Simulation summary

ZnMgHg₂S₄ [#156], ordered P3m1 structure with 10% unlike-atom pairs; PBE+D3(BJ) (remark: doubtful: it includes the strain energy of another functional's geometry); formation energy: -0.70 eV/atom